Calculated properties

formula & case & theory & result \\
\hline
layered hexagonal (held flat) GaN with Sc on 50% of the cation sites & clamped to the wurtzite phase's (0001) plane at 0% biaxial strain, one quasi-random Ga24Sc24N48 cell & r2SCAN+rVV10 & effective coordination number around Ga 3.3; average length of bonds to Ga 1.907 angstrom; effective coordination number around Sc 4.3; average length of bonds to Sc 2.075 angstrom; effective coordination number around N 3.6; average length of bonds to N 1.981 angstrom \\
cubic zinc-blende GaN with 12.5% of the cations substituted by Zn and 12.5% by Hf & zero stress, one Ga$_{36}$Zn$_6$Hf$_6$N$_{48}$ special quasirandom structure (SQS) & r2SCAN+rVV10 & effective coordination number around Ga 4.0; average length of bonds to Ga 1.951 angstrom; effective coordination number around Hf 4.0; average length of bonds to Hf 2.037 angstrom; effective coordination number around Zn 4.0; average length of bonds to Zn 2.029 angstrom \\
GaN (wurtzite), Sc content 8.33% of cation sites & (0001) growth plane, -1% biaxial strain, disorder represented by a single quasi-random Ga$_{44}$Sc$_4$N$_{48}$ supercell & r2SCAN+rVV10 & effective coordination number around Ga 4.0; average length of bonds to Ga 1.939 angstrom; effective coordination number around Sc 4.0; average length of bonds to Sc 2.053 angstrom; effective coordination number around N 4.0; average length of bonds to N 1.946 angstrom \\
yttrium-doped GaN, hexagonal BN-like polymorph with planarity enforced, 8.33% cation-site doping & lattice-matched in plane to wurtzite (0001), biaxially strained by +2%, one SQS supercell (Ga$_{44}$Y$_4$N$_{48}$) & r2SCAN+rVV10 & effective coordination number around Ga 3.2; average length of bonds to Ga 1.897 angstrom; effective coordination number around Y 4.4; average length of bonds to Y 2.200 angstrom; effective coordination number around N 3.1; average length of bonds to N 1.904 angstrom \\
GaN (wurtzite), Yb content 25% of cation sites & zero stress, one Ga$_{36}$Yb$_{12}$N$_{48}$ special quasirandom structure (SQS) & r2SCAN+rVV10 & effective coordination number around Ga 4.0; average length of bonds to Ga 1.962 angstrom; effective coordination number around Yb 4.0; average length of bonds to Yb 2.184 angstrom; effective coordination number around N 3.7; average length of bonds to N 1.994 angstrom \\
wurtzite GaN co-doped with Sr (25% of cation sites) and Hf (25% of cation sites) & zero stress, one Ga$_{24}$Sr$_{12}$Hf$_{12}$N$_{48}$ special quasirandom structure (SQS) & r2SCAN+rVV10 & effective coordination number around Ga 3.8; average length of bonds to Ga 1.973 angstrom; effective coordination number around Sr 4.2; average length of bonds to Sr 2.481 angstrom; effective coordination number around Hf 3.8; average length of bonds to Hf 2.048 angstrom \\
GaN (wurtzite), Gd content 8.33% of cation sites & zero stress, one Ga$_{44}$Gd$_4$N$_{48}$ special quasirandom structure (SQS) & r2SCAN+rVV10 & effective coordination number around Ga 4.0; average length of bonds to Ga 1.953 angstrom; effective coordination number around Gd 4.0; average length of bonds to Gd 2.229 angstrom; effective coordination number around N 3.8; average length of bonds to N 1.961 angstrom \\
zinc blende GaN with Mg on 8.33% of the cation sites and Hf on 8.33% of the cation sites & stress-free, one quasi-random Ga40Mg4Hf4N48 cell & r2SCAN+rVV10 & effective coordination number around Ga 4.0; average length of bonds to Ga 1.951 angstrom; effective coordination number around Hf 4.0; average length of bonds to Hf 2.034 angstrom; effective coordination number around Mg 4.0; average length of bonds to Mg 2.050 angstrom \\
rock salt Ga0.75Sc0.25N with In on 16.7% of the cation sites & stress-free, one quasi-random Ga28Sc12In8N48 cell & r2SCAN+rVV10 & effective coordination number around Ga 5.8; average length of bonds to Ga 2.139 angstrom; effective coordination number around Sc 5.9; average length of bonds to Sc 2.213 angstrom; effective coordination number around In 5.9; average length of bonds to In 2.250 angstrom \\
wurtzite GaN co-doped with Mg (25% of cation sites) and Mo (8.33% of cation sites) & zero stress, one Ga$_{32}$Mg$_{12}$Mo$_4$N$_{48}$ special quasirandom structure (SQS) & r2SCAN+rVV10 & effective coordination number around Ga 3.8; average length of bonds to Ga 1.942 angstrom; effective coordination number around Mo 3.9; average length of bonds to Mo 1.866 angstrom; effective coordination number around Mg 3.8; average length of bonds to Mg 2.051 angstrom \\
zinc blende GaN in which O replaces 6.25% of the anions and 2.08% of the cation sites are vacant for charge compensation & Ga$_{47}$N$_{45}$O$_3$ cell at its equilibrium lattice parameters & r2SCAN+rVV10 & effective coordination number around Ga 4.0; average length of bonds to Ga 1.939 angstrom; effective coordination number around N 4.0; average length of bonds to N 1.941 angstrom; effective coordination number around O 3.0; average length of bonds to O 1.897 angstrom \\
zinc blende GaN with Yb on 8.33% of the cation sites & stress-free, one quasi-random Ga44Yb4N48 cell & r2SCAN+rVV10 & effective coordination number around Ga 4.0; average length of bonds to Ga 1.951 angstrom; effective coordination number around Yb 4.0; average length of bonds to Yb 2.158 angstrom; effective coordination number around N 3.9; average length of bonds to N 1.960 angstrom \\